DFT results

Within rev-vdW-DF2, dissociation of adsorbed SiH₂I₂ into SiHI₂* and H* on Si-terminated CoSi₂(111) bearing 1.3 ⁱPr-amd per nm² (1.49 nm² cell, iPr-amd: N,N'-diisopropylacetamidinate) (remark: the barrier may be too low, as DFT didn't follow the whole path) is found to have a d(Si–H) at the transition state for the bond being cleaved of 1.69 Å, a magnitude of the imaginary frequency at the transition state in the rigid-slab approximation of 325 cm^-1, a q_ads(TS), net Bader charge of -0.46 e and a zero-point vibrational energy correction to the forward reaction barrier of -0.13 eV.
Within r2SCAN+rVV10, the etch step (*Ge)GeF3 + F(g) → *Ge• + GeF4(g) (F• breaking the last Ge-Ge back bond; once the site has reacted with 2 F2) on Si₀.₅Ge₀.₅(100)-(2×1) slab with every dimer atom bonded to a single F (1.22 nm² surface cell) (remark: one random arrangement of the alloy; other bonds change too) is found to have a zero-point correction to ΔEr, non-interacting reactants to non-interacting products of 0.04 eV.
Within PBEsol on HSE06 geometries, F_O–V_Ge in alpha-quartz germanium(IV) oxide (charge 0, spin 1/2, about C1 symmetry, nucleus: Ge with 4 O at 1.74 to 1.77 Å, 1.77 Å from the atom with the most spin) is found to have a germanium-73 quadrupole coupling constant (QCC) of 10.1 MHz and a N↑ − N↓ in the atom's Voronoi cell of -0.005 electrons.
a Si dangling bond (backed by two O and one Si) with added Br near the interface of SiO2 on Si(001) (model 2) (0.9 Å into the a-SiO₂ from interface 1) was studied in HISS (remark: one site in one model; a nearby site is lower; a lower state of another sort isn't counted; the site was built around H, so may be tight; a lower structure may be missing; its depth differs with its charge; not checked against measurements), where its energy required to remove the Br atom to a free neutral atom at fixed defect charge 0 equals 3.61 eV.
Within harmonic transition-state theory on RPBE//rev-vdW-DF2, the dissociation of adsorbed WO₂Cl₂ into adsorbed WO₂Cl and Cl on H-covered, Si-terminated tetragonal WSi₂(112) (7.2 H nm⁻²) (surface cell area 1.24 nm²) (remark: the layer rearranges into a higher form than its reference, and a lower one may exist; the saddle has no imaginary mode on a rigid slab; may be too fast, as any rise to the separated fragments isn't counted) is found to have a log10 of the forward rate coefficient in s⁻¹ at 200 °C of 7.6, a log10 of the forward rate coefficient in s⁻¹ at 300 °C of 8.6 and a log10 of the forward rate coefficient in s⁻¹ at 400 °C of 9.2.
polar orthorhombic (Pca21) ZrO₂ with N on 1.56% of the anion sites and F on 1.56% of the anion sites (unclamped Zr₃₂O₆₂NF supercell, homogeneous polarization inversion that interconverts the polar and nonpolar layers) was studied in HSE06 on r2SCAN+rVV10 geometries (remark: not checked against measurements), where its energy barrier to polarisation reversal, ΔEb equals 52.8 meV per formula unit.
the reaction Ti(N(CH3)2)3(Cp)* → Ti(N(CH3)2)3* + (Cp)* on Si-terminated C49-TiSi2(021) (axes a < c < b) was studied in RPBE//rev-vdW-DF2 (remark: only an estimate, as no saddle converged), where its transition-state energy referenced to the vapour-phase reactant equals 1.72 eV.
Within GGA-PBEsol, the band of the Hf-F stretch of F bonded to Hf and Mo (3 modes per cell) at the reacting site after the step O-H* + MoF6 → O-MoF5* + HF on hydroxylated (1̄11)-oriented monoclinic HfO₂ surface with 2.3 × 10¹⁴ terminal and 2.3 × 10¹⁴ bridging OH per cm² (cell area 1.3 nm²) (remark: not checked against measurements; other bonds also changed, which the equation doesn't show; the product may have lower forms; less sure, as it couples to atoms that were held; rough, from few k-points) is found to have an in-plane IR intensity per cell (x + y) of 130 km/mol.
Within r2SCAN+rVV10//rev-vdW-DF2, the elementary step CH₃C(CH₃)NCHCHN* + * → CH₃C(CH₂)NCHCHN* + H* on NiAl(100) with Al termination (remark: the same calculation in rev-vdW-DF2 missed its lab check) is found to have a forward activation barrier from the adsorbed reactant of 1.18 eV.
Within GGA-PBEsol, the band of the antisymmetric N-C stretch of CH3 bonded to N (mixed with the rock of CH3 bonded to N; one mode per cell) at the reacting site before the step O-Hf(C5H5)(NMe2)(OH)* + H2O → O-Hf(C5H5)(OH)2* + HNMe2 (earlier: HfCp(NMe2)3 binds at O-H and loses NMe2 as HNMe2, then H2O replaces the grafted group's NMe2 with OH, releasing HNMe2) on α-cristobalite SiO2(101) with 4.9 single silanols per nm² (1.6 nm² cell) is found to have a mean length of the bonds involved in the stretch of 1.453 Å.
Within B3LYP-D4/C-PCM with no outer waters, aqueous [TeO(C3H3O4)2(OH)3]⁻ (octahedral, singlet, ligand bound by 2 carboxyl O, protonated at carboxyl O ×2; ligand, in any protonation state: malonate) is found to have a highest normal-mode frequency (harmonic) of 3734 cm^-1.
cubic tantalum(IV) carbide (Fm3̄m, cubic) (stretched along [111], otherwise unconstrained) was studied in r2SCAN meta-GGA, where its minimum phonon frequency over q-points commensurate with a small supercell at a tensile strain of 10% (excluding acoustic modes at Γ, imaginary given as negative) equals 1.16 THz.